Calculated properties

DFT (PBE) run on ScZnAlO4 (scandium zinc aluminum oxide) (R3m, #160), (11-20) surface plane, 6.4 Å film (remark: doubtful: it includes the strain energy of another functional's geometry) finished: specific surface energy = 1.24 J/m²
DFT (PBE) run on NiAl (P6/mmm), (10-11) surface, 10.5 Å film (remark: doubtful: it includes the strain energy of another functional's geometry) finished: specific surface energy = 2.44 J/m²
PW91 run on Ni-Fe compound Ni3Fe (Pmmn, #59), (100) surface plane, 4.0 Å film (remark: doubtful: it includes the strain energy of another functional's geometry) finished: specific surface energy = 2.22 J/m²
rev-vdW-DF2 run on Pt-Pd compound PtPd (I41/amd, #141), (110) surface plane, 7.0 Å film (remark: doubtful: it includes the strain energy of another functional's geometry) finished: specific surface energy = 2.15 J/m²
TPSS run on OsSbS (P21/c), (001) surface, 11.6 Å film (remark: doubtful: it includes the strain energy of another functional's geometry) finished: specific surface energy = 1.28 J/m²
DFT (PBEsol) run on cubic cobalt monogermanide, (001) surface plane, 6.9 Å film finished: specific surface energy = 1.60 J/m²
DFT (PBEsol) run on cubic zirconium monocarbide, (001) surface plane, 4.7 Å film (remark: doubtful: it includes the strain energy of another functional's geometry) finished: specific surface energy = 1.88 J/m²; vs measured: ZrC (Fm-3m): mean surface energy 0.9 J/m²
r2SCAN meta-GGA run on 211 MAX phase Nb2AlC, (10-10) surface plane, 13.5 Å film (remark: doubtful: it includes the strain energy of another functional's geometry) finished: specific surface energy = 2.98 J/m²
DFT-LDA run on HfSnO4 (Cmmm), (100) surface, 10.1 Å film finished: specific surface energy = 1.32 J/m²
r2SCAN meta-GGA run on ZrVC2 (zirconium vanadium carbide) (R-3m, #166), (10-10) surface plane, 4.5 Å film (remark: doubtful: it includes the strain energy of another functional's geometry) finished: specific surface energy = 3.57 J/m²
DFT (PBE) run on LiAsSe2 (C2/m, #12), (110) surface plane, 10.8 Å film (remark: doubtful: it includes the strain energy of another functional's geometry) finished: specific surface energy = 0.07 J/m²
SevenNet-l3i5 (machine-learned potential) run on ordered In2S2.5Se0.5 (C2, #5), (100) surface plane, 9.7 Å film finished: specific surface energy = 0.24 J/m²